ScPt₂Sn (P6₃/mmc, #194) by DFT-LDA (remark: doubtful: it includes the strain energy of another functional's geometry) → formation energy from the elements -0.92 eV atom⁻¹
ScHfIr₂ (I4/mmm, #139) by RPA@r2SCAN → formation energy from the elements -1.03 eV atom⁻¹